Simulation summary

At the r2SCAN+U+rVV10 level, monoclinic FeTiSnO₆ (space group P2₁/c, No. 14) shows a cell volume per atom of 11.5 Å3/atom. According to r2SCAN+rVV10, monoclinic Ag₂S₂O₅ (space group P2₁/c, No. 14) has a cell volume per atom of 13.9 Å3/atom. At the r2SCAN level, Sr5Ru3 (space group R-3m) shows a cell volume per atom of 37.4 Å3/atom. According to r2SCAN, 6H-BaTcO₃ has a cell volume per atom of 13.6 Å3/atom. According to r2SCAN+rVV10, monoclinic TiTeF₈ (space group P2₁, No. 4) has a cell volume per atom of 13.8 Å3/atom. At the r2SCAN+U+rVV10 level, CuBeO2 (space group P42/mmc) shows a cell volume per atom of 8.7 Å3/atom. At the r2SCAN+rVV10 level, trigonal ordered GaSb₀.₅As₁.₅ (space group P3m1, No. 156) shows a cell volume per atom of 23.6 Å3/atom. At the r2SCAN+rVV10 level, tetragonal MnPt₂AsF₃ (space group P4/nmm, No. 129) shows a cell volume per atom of 17.6 Å3/atom.